Calculated properties

MACE-MPA-0 (machine-learned potential) run on rhombohedral PdCo3Ti4 (R-3m) (remark: without LO-TO splitting) finished: highest Γ-point phonon frequency = 256 cm⁻¹